{"compound": "gaseous TiBr", "system": "name: titanium monobromide", "method": "binary-encounter-Bethe (BEB) theory on G0W0 levels//ωB97X-D3(BJ)", "remark": "not checked against measurements", "electron-impact TICS at 50 eV [Å²]": 9.67, "electron-impact TICS at 70 eV [Å²]": 9.65, "electron-impact TICS at 100 eV [Å²]": 9.03, "electron-impact TICS at 200 eV [Å²]": 6.88, "electron-impact TICS at 500 eV [Å²]": 3.95, "electron-impact TICS at 1000 eV [Å²]": 2.38}
{"compound": "polar orthorhombic hafnium dioxide", "space_group": "No. 29", "system": "Zr_Hf-Zr_Hf complex, charge -1, spin 1/2, about C1 symmetry, nucleus: Zr with 7 O at 2.08 to 2.27 Å, part of the defect and with the most spin", "method": "r2SCAN on HSE06 geometries", "remark": "hardly checked against measurements for such a metal; much of the isotropic part may be the PAW potential's error; the isotropic part is numerically unsure by about 3 MHz; the electron may be partly the host's own; the orbital term is left out, and may be large; the isotropic part lacks core polarization; in a test radical the isotropic part was over 25% off the all-electron value", "a_iso(⁹¹Zr) [MHz]": 37.6}
{"compound": "interstitial H near the interface of pseudomorphic Al0.5Ga0.5N on GaN(0001)", "system": "0.1 Å into the Al0.5Ga0.5N from interface 2, the N face, (000-1), of GaN against Al0.5Ga0.5N, bonded to 1 Ga + 1 N at charge +1, bonded to 2 Al + 1 Ga at charge -1, Fermi level at the VBM of GaN, against H2 molecules", "method": "HSE06 hybrid DFT", "remark": "one site in one model; not checked against measurements", "E_form(q = +1) [eV]": -0.66, "E_form(q = 0) [eV]": 2.95, "E_form(q = -1) [eV]": 4.73}
{"compound": "a-GeO2", "system": "one H2O molecule, guest stationary in the most stable position of one cell, its centre 2.51 Å from the nearest atom of the empty glass, nearest guest–host pair H–O at 1.62 Å", "method": "r2SCAN+rVV10", "remark": "a learned potential made the glass", "highest harmonic normal-mode frequency of the gas species with the glass network fixed [cm-1]": 3770, "2nd highest guest harmonic frequency in the frozen-host approximation [cm-1]": 3140, "3rd highest harmonic normal-mode frequency of the gas species with the glass network fixed [cm-1]": 1610, "4th highest harmonic eigenfrequency of the guest with the glass immobilised [cm-1]": 840, "5th highest harmonic eigenfrequency of the guest with the glass immobilised [cm-1]": 710, "6th highest harmonic eigenfrequency of the guest with the glass immobilised [cm-1]": 420}
{"compound": "amorphous phase of In-Ga-Zn-O with 1:3:6 cation stoichiometry", "system": "O atom (bonded to 4 Zn; 3.01 Å from the defect) at an O vacancy (charge +2; the missing O was bonded to 1 Ga and 2 Zn; nearest metals Zn at 2.3 Å, Zn at 2.4 Å, Ga at 2.5 Å, Zn at 2.9 Å and Ga at 3.0 Å)", "method": "HSE06 on r2SCAN geometries", "remark": "such values missed their lab check; a learned potential made the glass", "nuclear quadrupole coupling constant C_Q of ¹⁷O [MHz]": 2.20}
{"compound": "bixbyite In2O3", "space_group": "Ia-3", "system": "interstitial Cr, in the lowest form on its migration path", "method": "HSE06 hybrid DFT", "remark": "depends on the cell's size; a rival form or path lies close; the supercell may bias an open shell's anisotropy; not checked against measurements", "lowest principal value of the defect elastic dipole, q = +3, Fermi energy at the valence-band maximum (expansion positive) [eV]": 8.6, "second-largest principal value of the elastic dipole tensor Pij at q = +3 with the Fermi level at the valence band edge (positive sign for expansion) [eV]": 8.6, "elastic dipole tensor, max. principal value (q = +3, EF at VBM, > 0 for expansion) [eV]": 15.5}
{"compound": "first transition state in the aqueous cleavage of the Si-O bond of Si(CH3)2(OH)-OSi(OH)3 (a cluster model of a low-k organosilicate) by two HF", "system": "3 further explicit waters, etchant at 1 mol/L, its parts already together, associative path; at this point: Si-F forms", "method": "ωB97M-V/SMD//B3LYP-D4", "bond order (Wiberg) of the Si–O linkage to the departing fragment": 0.73, "intrinsic atomic orbital (IAO) charge on the Si center [e]": 1.70, "leaving-oxygen IAO charge [e]": -1.00, "Wiberg bond index (WBI) for the incipient Si–F bond": 0.12}
{"compound": "hexagonal La2O3", "space_group": "P-3m1", "system": "N on O's site next to Si on La's site, charge +3, at a 4-fold site of O, C1 symmetry, local vibrational mode: the highest of 5, mainly a stretch of O-N", "method": "RPBE at r2SCAN's lattice", "remark": "its lab check passed, but had no case like this", "harm. freq. [cm-1]": 1042}